Calculated properties

A Pb-on-Bi substitution (site 2 of 3) in Bi4RhLa2 in #115 (1-in-16 replacement) was studied in r²SCAN+SOC, where its density of states within about 0.4 eV of the Fermi level equals 0.681 states/eV per atom.
A neutral Zr antisite on the Cu site in ordered Hf0.5Zr0.5CuSn2 in #99 (32 atoms per supercell) was studied in DFT (PBEsol), where its density of states within about 0.4 eV of the Fermi level equals 0.426 states/eV per atom.
Within HSE06 hybrid DFT, a neutral Mg antisite on the Sc site in Sn2Pd4ScMg in #166 (32 atoms per supercell) is found to have a density of states within about 0.4 eV of the Fermi level of 0.325 states/eV per atom.
Within DFT (PBEsol), a neutral vacant Al site (site 4 of 4) in Al8Zr3Y in #160 (36 atoms per supercell) is found to have a density of states within about 0.4 eV of the Fermi level of 0.533 states/eV per atom.
Within HSE06 hybrid DFT, a Hg-on-Al substitution (site 2 of 3) in Al3MoTi4 in #123 (1-in-12 replacement) (remark: doubtful: it relaxed to a cell whose proportions differ from the given one's by over 8%) is found to have a density of states within about 0.4 eV of the Fermi level of 0.594 states/eV per atom.
Sb3Te2Se2 in #12 was studied in HSE06 hybrid DFT, where its density of states within about 0.4 eV of the Fermi level equals 0.326 states/eV per atom.
Ni3PdPt2Fe2 in #12 was studied in r2SCAN meta-GGA, where its density of states within about 0.4 eV of the Fermi level equals 0.642 states/eV per atom, its spin polarisation near the Fermi level equals -59.06 % and its largest spin moment on one atom equals 3.417 μB.
Within r2SCAN meta-GGA, a F-on-N substitution in δ′-NbN (1-in-18 replacement) is found to have a density of states within about 0.4 eV of the Fermi level of 0.207 states/eV per atom.
V2CO in Cmcm was studied in r2SCAN meta-GGA, where its density of states within about 0.4 eV of the Fermi level equals 0.625 states/eV per atom.
PdNi2Sn in P4/mmm was studied in r2SCAN meta-GGA (remark: doubtful: the average over energy may be far from the value at the Fermi level itself, and can even change the other way), where its density of states within about 0.4 eV of the Fermi level equals 0.722 states/eV per atom.
Within r²SCAN+D3(BJ), CrB-type YSi is found to have a density of states within about 0.4 eV of the Fermi level of 0.489 states/eV per atom.
Within HSE06 hybrid DFT, RhMoZrHf in #99 is found to have a density of states within about 0.4 eV of the Fermi level of 0.615 states/eV per atom.
A neutral Sb antisite on the Mg site (site 2 of 5) in Mg15Sb in #187 (48 atoms per supercell) was studied in DFT (PBEsol), where its density of states within about 0.4 eV of the Fermi level equals 0.425 states/eV per atom.
Within r2SCAN meta-GGA, a Ta-on-Nb substitution (next to 12 Al) in Al10Nb3Ti3 in #65 (1-in-6 replacement) is found to have a density of states within about 0.4 eV of the Fermi level of 0.485 states/eV per atom.
ordered TiNbSi1.25Ge0.75 in #6 was studied in r2SCAN meta-GGA, where its density of states within about 0.4 eV of the Fermi level equals 0.496 states/eV per atom.
A neutral vacant Pd site (site 2 of 3) in AgAu2Pd5 in #55 (32 atoms per supercell) was studied in WC, where its density of states within about 0.4 eV of the Fermi level equals 1.110 states/eV per atom.